NTa2 (space group No. 164), unsupported (01-11) film with a thickness of 1.87 nm, made, 24-atomic-layer slab, Ta-terminated on both sides, unrelaxed spacing of 0.18 Å to the subsurface N layer, T = 300 K, transport along [2-1-10], projected onto atomic spheres
functional: r2SCAN
share of the ballistic conductance (layer 7 from the top, Ta): 5.7 %
share of the ballistic conductance (layer 8 from the top, N): 0.8 %
share of the ballistic conductance (layer 9 from the top, Ta): 5.3 %
share of the ballistic conductance (layer 10 from the top, Ta): 5.9 %
share of the ballistic conductance (layer 11 from the top, N): 0.8 %
share of the ballistic conductance (layer 12 from the top, Ta): 5.8 %

Al3Ru2 (space group No. 139), unsupported (101) film with a thickness of 0.66 nm, made, 11 atomic planes, both surfaces truncated at the Al plane 0.58 Å above the next Al plane, current in the [010] direction at 300 K, site-projected within atomic spheres
functional: r2SCAN
share of the ballistic conductance (layer 1 from the top, Al): 2.0 %
share of the ballistic conductance (layer 2 from the top, Al): 3.7 %
share of the ballistic conductance (layer 3 from the top, Ru): 26.1 %
share of the ballistic conductance (layer 4 from the top, Ru): 15.6 %
share of the ballistic conductance (layer 5 from the top, Al): 2.0 %
share of the ballistic conductance (layer 6 from the top, Al): 1.1 %

AuAl2 (space group Fm-3m), free-standing 0.35 nm thick (111) film, 3 atomic layers, both faces Al-terminated and cut 0.87 Å above the next Au layer, 300 K, current along [10-1], by projection on atomic spheres
functional: r2SCAN
share of the ballistic conductance (layer 1 from the top, Al): 21.9 %
share of the ballistic conductance (layer 2 from the top, Au): 56.2 %

Ti (space group No. 194), unsupported (10-11) film with a thickness of 2.9 nm, made, 26-atomic-layer slab, both surfaces Ti-terminated and cut 0.37 Å above the next layer, T = 300 K, transport along [1-210], projected onto atomic spheres
functional: r2SCAN
remark: magnetic here, unlike the bulk, perhaps spuriously; functionals differ widely on its moments
share of the ballistic conductance (layer 13 from the top): 4.3 %
share of the ballistic conductance (layer 14 from the top): 4.2 %
share of the ballistic conductance (layer 15 from the top): 4.1 %
share of the ballistic conductance (layer 16 from the top): 4.1 %
share of the ballistic conductance (layer 17 from the top): 4.1 %
share of the ballistic conductance (layer 18 from the top): 4.2 %

MoSi2 (space group I4/mmm), free-standing 1.19 nm thick (101) film, 12 atomic layers, both faces Si-terminated and cut 0.99 Å above the next Mo layer, with 7.4 Cl atoms/nm² adsorbed in an ordered layer on the top face, 300 K, current along [010], by projection on atomic spheres
functional: r2SCAN
remark: the adsorbed atoms are so close that they probably repel and overlap
share of the ballistic conductance (on the adsorbed Cl): 0.2 %
share of the ballistic conductance (layer 1 from the top, Si): 0.3 %
share of the ballistic conductance (layer 2 from the top, Mo): 6.6 %
share of the ballistic conductance (layer 3 from the top, Si): 0.4 %
share of the ballistic conductance (layer 4 from the top, Si): 0.4 %
share of the ballistic conductance (layer 5 from the top, Mo): 8.6 %

Si2Ta (space group No. 180), unsupported nanowire of diameter 0.97 nm with its axis along [10-10], made, periodic Ta14Si28 cell of 42 atoms, current parallel to the wire at 300 K, weighted by atomic-sphere projections
functional: r2SCAN
remark: partly reconstructed from the ideal cut
share of the ballistic conductance (on the undercoordinated atoms): 85.0 %

Al2Cu (space group No. 140), unsupported (110) film with a thickness of 3.11 nm, made, 29 atomic layers, Al termination on both faces, as-cut d12 = 1.35 Å to the subsurface Al layer, ordered O overlayer on the top face, coverage 4.9 atoms nm⁻², T = 300 K, I ∥ [001], atomic-sphere projection
functional: r2SCAN
share of the ballistic conductance (layer 6 from the top, Al): 1.6 %
share of the ballistic conductance (layer 7 from the top, Cu): 7.6 %
share of the ballistic conductance (layer 8 from the top, Al): 1.5 %
share of the ballistic conductance (layer 9 from the top, Al): 3.1 %
share of the ballistic conductance (layer 10 from the top, Al): 1.5 %
share of the ballistic conductance (layer 11 from the top, Cu): 7.7 %